DFT results

rhombohedral SnP3 (tin triphosphide) (R-3m, No. 166) (r2SCAN-relaxed structure) was studied in HSE06 + Boltzmann transport with a constant mean free path (remark: the same calculation in r2SCAN missed its lab check), where its 295 K Hall concentration (unsigned, from the mean Hall coefficient) equals 2.67 ×10²² cm⁻³ and its Hall-effect mobility at 295 K per nm of carrier mean free path equals 0.859 cm²/(V s).
Within r2SCAN + SOC + Boltzmann transport with a constant mean free path, LaAuAl3 (I4mm) (r2SCAN structure) (remark: the same calculation in r2SCAN missed its lab check) is found to have a 295 K Hall concentration (unsigned, from the mean Hall coefficient) of 1.92 ×10²² cm⁻³ and a Hall-effect mobility at 295 K per nm of carrier mean free path of 1.41 cm²/(V s).
Within r2SCAN + Boltzmann transport with a constant mean free path, cubic LiRhAl2 (Fm-3m, No. 225) (r2SCAN-relaxed structure) (remark: this method missed its lab check) is found to have a 295 K Hall concentration (unsigned, from the mean Hall coefficient) of 10.6 ×10²² cm⁻³ and a Hall-effect mobility at 295 K per nm of carrier mean free path of 0.703 cm²/(V s).
orthorhombic K3Au5Pb (Imma, No. 74) (r2SCAN-optimized geometry with lattice parameters a < c < b) was studied in PBEsol + Boltzmann transport with a constant mean free path (remark: the same calculation in r2SCAN missed its lab check; so anisotropic that a polycrystal's value can lie far from the mean), where its 295 K Hall concentration (unsigned, from the mean Hall coefficient) equals 0.206 ×10²² cm⁻³ and its Hall-effect mobility at 295 K per nm of carrier mean free path equals 6.83 cm²/(V s).
Rh3InPbS2 (R-3m) (r2SCAN structure) was studied in r2SCAN + Boltzmann transport with a constant mean free path (remark: this method missed its lab check; the bands' parts of the mean Hall coefficient nearly cancel, so unequal scattering could change even its sign; so anisotropic that a polycrystal's value can lie far from the mean), where its 295 K Hall concentration (unsigned, from the mean Hall coefficient) equals 0.667 ×10²² cm⁻³ and its Hall-effect mobility at 295 K per nm of carrier mean free path equals 1.98 cm²/(V s).
orthorhombic Zr3Cu4Si4 (Immm, No. 71) (r2SCAN-relaxed structure, a < b < c) was studied in PBEsol + Boltzmann transport with a constant mean free path (remark: the same calculation in r2SCAN missed its lab check), where its 295 K Hall concentration (unsigned, from the mean Hall coefficient) equals 2.34 ×10²² cm⁻³ and its Hall-effect mobility at 295 K per nm of carrier mean free path equals 1.47 cm²/(V s).
HfVSi (P4/nmm) (r2SCAN structure) was studied in r2SCAN + Boltzmann transport with a constant mean free path (remark: this method missed its lab check; so anisotropic that a polycrystal's value can lie far from the mean), where its 295 K Hall concentration (unsigned, from the mean Hall coefficient) equals 4.17 ×10²² cm⁻³ and its Hall-effect mobility at 295 K per nm of carrier mean free path equals 0.906 cm²/(V s).
Within r2SCAN + SOC + Boltzmann transport with a constant mean free path, hexagonal Nb5Ge3B (P6_3/mcm, No. 193) (r2SCAN-relaxed structure) (remark: the same calculation in r2SCAN missed its lab check) is found to have a 295 K Hall concentration (unsigned, from the mean Hall coefficient) of 22.4 ×10²² cm⁻³ and a Hall-effect mobility at 295 K per nm of carrier mean free path of 0.167 cm²/(V s).
Within LAK + Boltzmann transport with a constant mean free path, tetragonal dimolybdenum boride (I4/mcm, No. 140) (r2SCAN-relaxed structure) (remark: the same calculation in r2SCAN missed its lab check; the lattice has imaginary phonons at 295 K in one or more functionals) is found to have a 295 K Hall concentration (unsigned, from the mean Hall coefficient) of 3.52 ×10²² cm⁻³ and a Hall-effect mobility at 295 K per nm of carrier mean free path of 2.18 cm²/(V s).
tetragonal ScCu2Si2 (I4/mmm, No. 139) (r2SCAN-relaxed structure) was studied in HSE06 + Boltzmann transport with a constant mean free path (remark: the same calculation in r2SCAN missed its lab check), where its 295 K Hall concentration (unsigned, from the mean Hall coefficient) equals 3.79 ×10²² cm⁻³ and its Hall-effect mobility at 295 K per nm of carrier mean free path equals 0.892 cm²/(V s).
Within PBEsol + Boltzmann transport with a constant mean free path, hexagonal CaNi4B (P6/mmm, No. 191) (r2SCAN-relaxed structure) (remark: the same calculation in r2SCAN missed its lab check) is found to have a 295 K Hall concentration (unsigned, from the mean Hall coefficient) of 5.60 ×10²² cm⁻³ and a Hall-effect mobility at 295 K per nm of carrier mean free path of 0.650 cm²/(V s).
Cr3Si-type Nb3Os (r2SCAN-relaxed structure) was studied in r2SCAN + SOC + Boltzmann transport with a constant mean free path (remark: the same calculation in r2SCAN missed its lab check), where its 295 K Hall concentration (unsigned, from the mean Hall coefficient) equals 10.3 ×10²² cm⁻³ and its Hall-effect mobility at 295 K per nm of carrier mean free path equals 0.545 cm²/(V s).